Calculations on BaSnS2 in P21/c (+2% biaxial strain in the (010) plane) with LDA yield a hole mass (harmonic mean over directions) of 0.479 m_e, an energy relative to the unstrained cell of 5.826 meV/atom and a mean in-plane stress, positive in tension of 1.729 GPa.